| Crystal | Symmetry | System | Functional | Surface energy σ [J m⁻²] |
|---|---|---|---|---|
| Th2Zn | I4/mcm | (001) slab | GGA-PBE | 1.18 |